Simulation summary

Q: What does r2SCAN give for the (010) surface of Mg16SbS15 (Fmm2)?
A: The surface energy per unit area is 0.60 J/m².

Task: estimate the r²SCANh result for BaTbAgTe3 (Cmcm, #63) (remark: 4f levels left out).
Answer: calculated min. direct gap 1.79 eV and calculated band gap including spin-orbit coupling 1.27 eV

Task: estimate the r²SCAN+U result for CaCrP2O7 (P-1, #2).
Answer: formation energy per atom -2.72 eV per atom

Q: What does r²SCAN+rVV10 give for KSnAs (P63mc, #186)?
A: The bulk modulus is 31 GPa.

Q: What does the study of a defect (r²SCAN+rVV10, along one configuration coordinate) give for Na on In's site in zinc-blende InP (F-43m)?
A: The full width at half maximum of the defect emission at room temperature is 0.30 eV and the HR factor of the defect is 14.8.

Q: What does r2SCAN give for Y2AuTe (Cmcm, #63)?
A: The formation energy per atom is -1.25 eV per atom.

Task: estimate the r²SCAN+rVV10 result for Sc2Hf3Ge4 (Pnma, #62).
Answer: bulk modulus 117 GPa

Task: estimate the r2SCAN result for ScMg2Cu (Cmcm, #63).
Answer: V/N 19.6 A^3/atom